First-principles data

| crystal | functional | remark | result |
|---|---|---|---|
| gas-phase reaction WCl4(OiPr)2 → WCl3(OiPr)2 + Cl | PBE0-D3(BJ) | the functionals disagree widely | bond dissociation energy at 298 K (as an enthalpy) 258.6 kJ/mol; reaction entropy at a temperature of 298 K and a pressure of 1 bar 159 J/(mol K) |
| the gas-phase reaction Zn(NHtBu)2 → Zn(NHtBu) + NHtBu | CCSD(T)//PBE0-D3(BJ) | not checked against measurements | bond dissociation energy at 298 K (as an enthalpy) 348.9 kJ/mol |